{"compound": "triclinic C16H12N8S2", "space_group": "P-1, #2", "method": "SCAN0", "calculated direct gap E_g,dir [eV]": 3.771}
{"compound": "monoclinic Pd5Cu3", "space_group": "C2/m, #12", "method": "PBEsol", "formation energy per atom [eV/atom]": 0.01}
{"compound": "monoclinic Pb3Ge5Se2Te6", "space_group": "Cm, #8", "system": "under uniaxial strain of +0.5% in the [100] direction", "method": "PBEsol", "calculated band-gap energy [eV]": 0.27}
{"compound": "monoclinic LuSbO4", "space_group": "P2_1/c, #14", "method": "MACE-MPA-0 (machine-learned potential)", "formation energy per atom [eV/atom]": -2.61}
{"compound": "NbSnPtTe6", "space_group": "R3", "system": "+2% biaxial strain in the (0001) plane, other dimensions held", "method": "r2SCAN+SOC", "calculated band-gap energy [eV]": 0.00}
{"compound": "famatinite Cu3SbS4", "space_group": "I-42m, #121", "system": "under uniaxial strain of -1.6% in the [110] direction", "method": "r2SCAN", "unit-cell edge length a [Å]": 5.328, "c [Å]": 10.85, "ρ [g/cc]": 4.752, "average distance from each atom to its closest neighbor [Å]": 2.302, "shortest S–neighbor distance in the first coordination shell [Å]": 2.283, "first-shell S bond distance (max.) [Å]": 2.439, "observed": "unstrained Cu3SbS4 (famatinite, I-42m): density = 4.687 g/cm³ (299 K, X-ray density); unstrained Cu3SbS4 (famatinite, tetragonal, I-42m): a = 5.384, c = 10.77 Å"}
{"compound": "rhombohedral Ti3MoN4", "space_group": "R-3m, #166", "system": "(0001)-plane biaxial strain: +2%", "method": "PBEsol", "V/N [A^3/atom]": 9.6}
{"compound": "monoclinic NbVMo4", "space_group": "P2_1/m, #11", "method": "PBEsol", "V/N [A^3/atom]": 15.2}